Computed values

Tl₂ZnGeTe₄ [No. 121] | r²SCAN+rVV10 | energy of the cheapest swap of two unlike atoms: 0.44 eV
TlAgTe [No. 62], elements: metals | r2SCAN (remark: another defect is cheaper) | energy of the cheapest swap of two unlike atoms: 1.15 eV
CuAu-ordered GaAs₀.₅P₀.₅ [No. 115] | r2SCAN | energy of the cheapest swap of two unlike atoms: 2.90 eV
BiTeSe [No. 12] | r2SCAN | energy of the cheapest swap of two unlike atoms: 1.34 eV
Sc₂MgGe₂ [No. 127] | r2SCAN | energy of the cheapest swap of two unlike atoms: 1.28 eV
AlZr6N4 [Cmcm] | r2SCAN | energy of the cheapest swap of two unlike atoms: 3.67 eV
Ag₂CuTaTe₄ [No. 111] | r2SCAN | energy of the cheapest swap of two unlike atoms: 0.16 eV
Sc₂Fe₃Ru [No. 194] | r2SCAN | energy of the cheapest swap of two unlike atoms: 0.07 eV
Sr₃MgZn₇ [No. 63] | r2SCAN | energy of the cheapest swap of two unlike atoms: 0.79 eV
Hf4Al3C6 [P63/mmc] | r2SCAN | energy of the cheapest swap of two unlike atoms: 3.03 eV
La₂Fe₂P₂N [No. 12] | r2SCAN | energy of the cheapest swap of two unlike atoms: 5.27 eV
FeB-type LaSi | r2SCAN (remark: another defect is cheaper) | energy of the cheapest swap of two unlike atoms: 5.07 eV
mitrofanovite Pt₃Te₄ | r²SCAN+rVV10 | energy of the cheapest swap of two unlike atoms: 2.60 eV
Fe₄Zn [No. 87], elements: metals | r2SCAN | energy of the cheapest swap of two unlike atoms: -0.19 eV
MnPd₇As₂ [No. 139] | r2SCAN | energy of the cheapest swap of two unlike atoms: 1.40 eV
TmV₃O₉ [No. 15] | r2SCAN | energy of the cheapest swap of two unlike atoms: 3.37 eV
LaMg4Ir [Pmma] | r2SCAN | energy of the cheapest swap of two unlike atoms: 1.45 eV
YMnSi [No. 129] | r2SCAN | energy of the cheapest swap of two unlike atoms: 2.83 eV
AgHg₂InSe₄ [No. 8] | r²SCAN+rVV10 | energy of the cheapest swap of two unlike atoms: -0.07 eV
ordered Sn₀.₅Ge₀.₅Te [No. 6] | r2SCAN | energy of the cheapest swap of two unlike atoms: -0.06 eV
YWN₂ [No. 62] | r2SCAN | energy of the cheapest swap of two unlike atoms: 3.86 eV
AgCuHgSnSe4 [I-4], elements: metals | r²SCAN+rVV10 | energy of the cheapest swap of two unlike atoms: 0.11 eV
Ni₈Sn [No. 139], elements: metals | r2SCAN | energy of the cheapest swap of two unlike atoms: 0.03 eV
KBiTe₂ [No. 166] | r2SCAN | energy of the cheapest swap of two unlike atoms: 1.19 eV
Na₂CaSnS₄ [No. 82] | r2SCAN | energy of the cheapest swap of two unlike atoms: 0.30 eV
Cu₂ZrSeS₂ [No. 12] | r2SCAN | energy of the cheapest swap of two unlike atoms: 1.47 eV
CuGeAsTe [Pmn21], elements: metals | r2SCAN | energy of the cheapest swap of two unlike atoms: 0.68 eV
Cu2MgSiSe3S [Cm] | r2SCAN | energy of the cheapest swap of two unlike atoms: 0.34 eV
FeNiP [No. 62] | r2SCAN | energy of the cheapest swap of two unlike atoms: 0.34 eV
NdCu4Si2 [P42/mnm], elements: metals | r2SCAN | energy of the cheapest swap of two unlike atoms: 0.91 eV
Fe₆AlGe [No. 123] | r2SCAN | energy of the cheapest swap of two unlike atoms: -0.01 eV
Cu₂CdSnSeS₃ [No. 8] | r2SCAN | energy of the cheapest swap of two unlike atoms: 0.24 eV